Simulation summary

compound & case & theory & remark & result \\
\hline
CCN* → CN* + C* on Al/Co-terminated CoAl(110) & - & optB88-vdW//rev-vdW-DF2 & not checked against measurements & reaction energy (each species adsorbed separately) -0.67 eV \\
reaction Ru(CH2CHCHCH2)(PhEt)* → Ru(PhEt)* + CH2CHCHCH2* on Ru(0001) & PhEt: ethylbenzene & rev-vdW-DF2 & this method puts whole depositions too far uphill; a bond is so stretched that an adsorbate may be little more than its pieces & reaction energy (each species adsorbed separately) -0.68 eV \\
the reaction Al(CH2CHCH2)I* → Al(CH2CHCH2)* + I* on Al-terminated Ni2Al3(10-11) & - & r2SCAN+rVV10//rev-vdW-DF2 & this method puts whole depositions too far uphill & reaction energy (each species adsorbed separately) -0.01 eV \\
reaction Si2H6* → 2 SiH3* on Si-terminated tetragonal MoSi2(112) precovered with 1.8 C6H6 per nm² & 1.65 nm² cell & rev-vdW-DF2 & not checked against measurements; an adsorbed state may be short-lived & reaction energy (each species adsorbed separately) -0.79 eV \\
CH$_3$C(O)$_2$CHC(CH$_3$)O + O → CH$_3$C(O)$_2$CHC(CH$_2$)O + OH reaction with all species adsorbed on Rh(100) & - & RPBE//rev-vdW-DF2 & not checked against measurements & reaction energy (each species adsorbed separately) -0.55 eV \\
surface reaction CCHCHCC_ads → CHCC_ads + CHC_ads on Mo$_5$Si$_3$(110), Si termination & - & RPBE//rev-vdW-DF2 & not checked against measurements & reaction energy (each species adsorbed separately) 0.68 eV \\
bare cubic TaN(100), distorted & reaction BH3 → BH2* + H* (dissociative adsorption), 1.54 nm² cell & r2SCAN+rVV10 & not checked against measurements; a structure isn't fully relaxed; its electronic state is in doubt; the ideal slab's distortion is peculiar to this cell & reaction energy (from the separated reactants to the product) -2.08 eV \\
CH$_2$CHCHCH + O → CH$_2$CHCCH + OH reaction with all species adsorbed on Ir(100) & - & r2SCAN+rVV10//rev-vdW-DF2 & not checked against measurements & reaction energy (each species adsorbed separately) -0.44 eV \\
reaction Hf(CH3)2Cp2* + H* → Hf(CH3)2(Cp)* + CpH* on Hf/N-terminated HfN(100) & - & RPBE//rev-vdW-DF2 & this method puts whole depositions too far uphill; an adsorbed state has a lower form, perhaps behind a barrier & reaction energy (each species adsorbed separately) -0.11 eV \\
SiHCl$_3$(ads) → SiHCl$_2$(ads) + Cl(ads) on TiSi$_2$(111) (C54 phase, Si termination, Si precoverage 8.8 nm⁻²) & 1.36 nm² cell & optB88-vdW//rev-vdW-DF2 & not checked against measurements & reaction energy (each species adsorbed separately) -0.43 eV \\
elementary step Al(CH$_3$)$_2$* + NiCl$_2$* → Al(CH$_3$)$_2$Cl* + NiCl* on Al-terminated NiAl(100) & - & rev-vdW-DF2 & this method puts whole depositions too far uphill & reaction energy (each species adsorbed separately) 0.03 eV \\
F-terminated Ge(111) with one F per top-layer Ge atom & etch step (*Ge)2GeF2 + F(g) → (*Ge)GeF3 + *Ge• (F• breaking the Ge-Ge back bond; once the site has reacted with 1 F2), 1.25 nm² cell & r2SCAN+rVV10 & not checked against measurements; an adsorbed atom starts beneath the surface; its electronic state is in doubt & reaction energy (from the separated reactants to the product) -3.29 eV \\
clean copper (111) surface & reaction CCTBA → CO* + C11H10Co2O5* (dissociative adsorption), 0.88 nm² cell & r2SCAN+rVV10 & not checked against measurements & reaction energy (from the separated reactants to the product) -2.49 eV \\
AlI$_2$* → AlI* + I* on η2-CuAl(001) (Al/Cu-terminated, axis convention b < c < a) & - & RPBE//rev-vdW-DF2 & this method puts whole depositions too far uphill & reaction energy (each species adsorbed separately) -0.12 eV \\
bare anatase TiO2(001) & etch step *Ti + *OH + HBr(g) → *Ti-Br + H2O(g) (HBr turning OH into H2O; once the site has reacted with 1 HBr), 1.28 nm² cell & rev-vdW-DF2//r2SCAN+rVV10 & not checked against measurements; other bonds change too; the surface is metastable, as it has a lower form & reaction energy (from the separated reactants to the separated products, at the best site found) -0.15 eV \\
ZnSnO$_3$ glass & reaction Zn-O + HF → Zn-F + H-O of one molecule with one Zn-O bond, at one 1.93 Å bond picked as typical, with the attacked Zn bonded to 4 O, and the leaving O to 3 Zn and 1 Sn at angles of 110°, 119° and 126° to the bond & r2SCAN on r2SCAN+rVV10 geometries & the same calculation in r2SCAN+rVV10 missed its lab check on reaction energies; a learned potential made the glass; other bonds change too; the search is unsure in glasses with a metal; the molecule falls apart with no barrier; the attacked bond doesn't fully break & reaction energy (from the free gas and the empty glass, negative if favourable) -0.41 eV \\
hydroxylated α-Al2O3(0001), with 15.3 bridging OH per nm² & reaction O-H* + O-Zr(OH)3* → (O)2Zr(OH)2* + H2O (condensation; following O-H* + ZrCl4 → O-ZrCl3* + HCl and then O-ZrCl3* + H2O → O-ZrCl2(OH)* + HCl and then O-ZrCl2(OH)* + H2O → O-ZrCl(OH)2* + HCl and then O-ZrCl(OH)2* + H2O → O-Zr(OH)3* + HCl; the grafted Zr is bonded to one O and two OH of the surface), 1.37 nm² cell & rev-vdW-DF2//r2SCAN+rVV10 & not checked against measurements & reaction energy (to the separated products) 1.31 eV; reaction energy (to the separated products, at the best site found) 1.05 eV; reaction energy (to the adsorbed products, before desorption) 0.33 eV; desorption energy of the gaseous product 0.98 eV \\
SiH$_3$CH$_3$* dissociation to SiH$_2$CH$_3$* and H* on the Ni/Si-terminated NiSi(111) surface at a preadsorbed CH$_2$CHCH$_2$ coverage of 1.7 nm⁻² & 1.16 nm² cell & r2SCAN+rVV10//rev-vdW-DF2 & not checked against measurements & reaction energy (each species adsorbed separately) -1.36 eV \\
chlorine-passivated Si(100)-2×1 surface with one chlorine atom on each dimer atom & etch step (*Si)2(*SiCl)SiCl → the surface without it + SiCl2(g) (SiCl2 leaving, with its neighbour's Cl; doped with P; P in place of a subsurface Si, two bonds from the site), 1.18 nm² cell & RPBE//r2SCAN+rVV10 & r2SCAN+rVV10 missed its lab check on desorption; a state is metallic, and so sensitive to the k-mesh; for the first to leave a perfect terrace; for very heavy doping, and the dopant's effect is uncertain by about 0.1 eV & reaction energy (to the separated products) 3.32 eV \\
Cl-terminated Si$_{0.5}$Ge$_{0.5}$(100)-(2×1) surface with one Cl per dimer atom & etch step (*GeCl)(*Si)2SiCl + H(g) → Si-H-Si, with the radical bridging the two atoms whose bond has parted (H• breaking the Si-Si back bond), at a site where one Si atom starts bonded to Cl at 2.05, Si at 2.35, Si at 2.36, Ge at 2.47 Å, 1.22 nm² cell & RPBE//r2SCAN+rVV10 & not checked against measurements; one random arrangement of the alloy; the product isn't quite the equation's & reaction energy (from the separated reactants to the product, at the best site found) -0.73 eV \\
reaction Al(CH3CH(CH2)CH3)(CH3O)* → Al(CH3CH(CH2)CH3)* + CH3O* on Al-terminated D023-ZrAl3(110) & - & r2SCAN+rVV10//rev-vdW-DF2 & this method puts whole depositions too far uphill & reaction energy (each species adsorbed separately) 0.20 eV \\
H-free amorphous silicon oxycarbide with 9 at.% C (Si$_{42}$C$_{10}$O$_{64}$ model) & reaction Si-C + HCl → Si-Cl + H-C of one molecule with one Si-C bond, at one 1.88 Å bond picked for a low product, with the attacked Si bonded to 3 O and 1 C, and the leaving C to 4 Si at angles of 108°, 110° and 128° to the bond & PBE0-D3(BJ) on r2SCAN+rVV10 geometries & the same calculation in r2SCAN+rVV10 missed its lab check on reaction energies; the glass is a bond-switching model & reaction energy (from the free gas and the empty glass, negative if favourable) -1.75 eV \\
SiH$_2$F$_2$* → SiHF$_2$* + H* on Si-terminated HfSi(210) (b < c < a) & - & RPBE//rev-vdW-DF2 & not checked against measurements & reaction energy (each species adsorbed separately) 0.38 eV \\
reaction ZrCp2Cl* → ZrCpCl* + (Cp)* on Si-terminated ZrSi2(021) (axes c < a < b) & - & optB88-vdW//rev-vdW-DF2 & this method puts whole depositions too far uphill & reaction energy (each species adsorbed separately) -0.36 eV \\